Simulation summary

According to r2SCAN+rVV10, hexagonal Br3H2Sc (space group P63/mmc) has a V/N of 26.2 Å³ per atom.